Calculated properties

r2SCAN shifted to the HSE06 gap run on Ba2Be2O(BO3)2 (P-6c2) finished: refractive index at 589 nm (across c) = 1.74, refractive index at 589 nm (along c) = 1.70
r2SCAN run on Pt5Ag (P4/mmm, #123) finished: sizes of spin moments (with spin-orbit coupling, Pt) = 0.00 μB, net spin moment (with spin-orbit coupling) = 0.00 μB per formula unit
r2SCAN run on Li2W2O7 (P-1, #2) finished: electrons per atom (filled shells, W 5d) = 3.1, band centre from the valence band top (filled shells, W 5d) = -3.76 eV, electrons per atom (filled shells, O 2p) = 4.9, band centre from the valence band top (filled shells, O 2p) = -2.11 eV
r2SCAN run on Ta3Mo2B6 (Cmmm, #65) finished: plasma frequency = 5.19 eV, rms Fermi velocity = 5.41 ×10⁵ m/s, resistivity times mean free path = 11.0 ×10⁻¹⁶ Ω m², lowest plasma frequency = 4.29 eV, highest plasma frequency = 5.76 eV, resistivity times mean free path along best axis = 9.48 ×10⁻¹⁶ Ω m²
r2SCAN run on AgRhF5 (C2/c, #15) finished: mean Bader basin volume (Ag) = 18.3 Å³, mean Bader basin volume (Rh) = 11.1 Å³, mean Bader basin volume (F) = 14.3 Å³
r2SCAN+rVV10 run on K2InP2S7 (C2/m) finished: nearest neighbours (P–S) = 1.98 Å, nearest neighbours (In–S) = 2.56 Å, nearest neighbours (K–S) = 3.20 Å
r2SCAN+rVV10 run on Co2PdSe6 (C2/m, #12) finished: field gradient Vzz (Co) = 3.01 ×10²¹ V/m², field gradient's asymmetry (Co) = 0.35, quadrupole coupling size (Co) = 30.5 MHz, highest NQR line (Co) = 6.46 MHz
HSE06 run on CeFe2GeO6 (C2/m, #12) finished: calculated least direct gap = 2.08 eV
r2SCAN run on CaAuInAl (Cmc21) finished: volume = 21.7 Å³/atom
r2SCAN run on Cs3BO3 (Pbam) finished: electrons per atom (filled shells, Cs 5p) = 5.9, band centre from the valence band top (filled shells, Cs 5p) = -8.26 eV, electrons per atom (filled shells, B 2p) = 1.1, band centre from the valence band top (filled shells, B 2p) = -3.51 eV, electrons per atom (filled shells, O 2p) = 5.2, band centre from the valence band top (filled shells, O 2p) = -2.01 eV
r2SCAN run on Sc2MgCu3 (P-3m1) finished: states at the Fermi level per eV per atom of its element (Sc 3d) = 1.00, states at the Fermi level per eV per atom of its element (Cu 3d) = 0.099
r2SCAN+rVV10 run on CuN4H12I4 (C2/m, #12) finished: site moments (Cu) = 0.65 μB, site moments (N) = 0.03 μB
r2SCAN run on LaMg2Rh2 (I4/mmm) finished: mean Bader basin volume (La) = 22.4 Å³, mean Bader basin volume (Mg) = 6.7 Å³, mean Bader basin volume (Rh) = 33.1 Å³
r2SCAN run on Hf2CoGe2 (C2/m, #12) finished: plasma frequency = 3.02 eV, rms Fermi velocity = 3.23 ×10⁵ m/s, resistivity times mean free path = 18.8 ×10⁻¹⁶ Ω m², lowest plasma frequency = 2.33 eV, highest plasma frequency = 3.36 eV, resistivity times mean free path along best axis = 15.4 ×10⁻¹⁶ Ω m²
r2SCAN run on NaLiThF6 (P42nm, #102) finished: distance to the next valence band = 0.00 eV
r2SCAN run on Nb14WPt (Cmmm, #65) finished: reflectance (450 nm) = 57 %, reflectance (550 nm) = 61 %, reflectance (633 nm) = 64 %, reflectance (650 nm) = 65 %
r2SCAN+rVV10 run on K2Na2HgSb2 (R-3m), 121Sb Mössbauer spectrum finished: isomer shift against InSb (Sb) = 0.73 mm/s, quadrupole coupling (Sb) = -9.98 mm/s, field gradient Vzz (Sb) = 22.8 ×10²¹ V/m², field gradient's asymmetry (Sb) = 0.00
r2SCAN run on Y3RhPt2Ga2Sn (Amm2) finished: mean Bader basin volume (Y) = 14.7 Å³, mean Bader basin volume (Rh) = 21.8 Å³, mean Bader basin volume (Pt) = 27.6 Å³, mean Bader basin volume (Ga) = 18.1 Å³, mean Bader basin volume (Sn) = 23.1 Å³
r2SCAN run on YCoNiGe2 (I-4m2, #119) finished: interband ε2 (0.5 eV) = 28, interband ε2 (0.75 eV) = 25, interband ε2 (1 eV) = 21, interband ε2 (1.25 eV) = 15, interband ε2 (1.5 eV) = 13, interband ε2 (2 eV) = 11
r2SCAN+rVV10 run on Mn3Se2S4 (P3m1) finished: energy of formation = -0.75 eV/atom
r2SCAN run on AcPdSi3 (I4mm) finished: field gradient Vzz (Ac) = 6.41 ×10²¹ V/m², field gradient's asymmetry (Ac) = 0.00, field gradient Vzz (Pd) = -0.63 ×10²¹ V/m², field gradient's asymmetry (Pd) = 0.00, quadrupole coupling size (Pd) = 10.1 MHz, highest NQR line (Pd) = 3.04 MHz
r2SCAN run on SrNi2Ga2 (P4/nmm) (remark: metallic, and in good metals electrons carry most of the heat) finished: bulk over shear modulus = 3.19, longitudinal sound speed = 4.32 km/s, transverse sound speed = 2.03 km/s, mean sound speed = 2.29 km/s, Debye temperature = 262 K, minimum lattice thermal conductivity = 0.69 W/(m K)
r2SCAN run on LaNi2Ga9 (P6/mmm, #191) finished: volume = 17.3 Å³/atom
r2SCAN run on La2Ru4IrB4 (Fmmm) finished: plasma frequency = 3.24 eV, rms Fermi velocity = 3.18 ×10⁵ m/s, resistivity times mean free path = 16.1 ×10⁻¹⁶ Ω m², lowest plasma frequency = 2.79 eV, highest plasma frequency = 3.52 eV, resistivity times mean free path along best axis = 14.0 ×10⁻¹⁶ Ω m²
r2SCAN+rVV10 run on BaYAgS3 (P21/m, #11) finished: band centre from the valence band top (filled shells, S 3p) = -2.35 eV
r2SCAN run on LaSc3Zn4 (P4/mmm) finished: log moment slope with log volume = -2.27, hydrostatic bulk modulus = 68.7 GPa
r2SCAN+rVV10 run on C19H13N5O2 (Cc) finished: distance to the next valence band = 0.00 eV
r2SCAN run on W3RuIr2 (P4/mmm, #123) finished: calculated band gap with spin-orbit coupling = 0.00 eV
r2SCAN shifted to the HSE06 gap run on CaPdScO4 (C2/c, #15) finished: refractive index at long wavelengths = 2.36, electronic permittivity = 5.56, refractive index at 589 nm = 2.81, birefringence at long wavelengths = 0.539, birefringence at 589 nm = 1.300, onset of direct absorption at 1 per μm = 2.25 eV
r2SCAN run on Lu3IrO7 (P21/m, #11) finished: electrons per atom (filled shells, Lu 5d) = 1.2, band centre from the valence band top (filled shells, Lu 5d) = -3.57 eV, electrons per atom (filled shells, Lu 4f) = 14, band centre from the valence band top (filled shells, Lu 4f) = -2.71 eV, electrons per atom (filled shells, Ir 5d) = 6.3, band centre from the valence band top (filled shells, Ir 5d) = -4.27 eV
r2SCAN run on Na2Pb2Ge2O7 (P-3, #147) finished: volume = 15.3 Å³/atom
r2SCAN run on Pt2AuAl4 (C2/m, #12) finished: colour CIELAB (L*) = 79, colour CIELAB (a*) = 2, colour CIELAB (b*) = -1, colour CIELAB (C*) = 2